Calculated properties

Within DFT (PBEsol), a freestanding sheet of Bi3SbSeSTe4 (remark: doubtful) is found to have an ionization potential of 5.27 eV.

cubic Na3LiO2 [Pn-3m, no. 224] was studied in DFT-LDA (remark: doubtful: the cell and its end members may not have kept one structure), where its energy of mixing from Na2O and Li2O in the Fm-3m structure equals 98.48 meV/atom.